DFT results

| Compound | System | Functional | Remark | Shortest bond length Ru-Ru [Å] | Longest bond length Ru-Ru [Å] | Bond length Ru-S (to the adsorbate) [Å] |
|---|---|---|---|---|---|---|
| O(2×2)/Ru(0001) surface with hcp-site O at 1/4 ML coverage | surface Ru atom (bonded to 9 Ru, and to S of the adsorbate; 0.9 Å below the adsorbate-free surface's top heavy atom) beside reacted SF4 (split into F3S (on Ru) and F (on Ru)), coverage = 0.99/nm2 | r2SCAN+rVV10 | other products may be lower | 2.71 | 2.82 | 2.02 |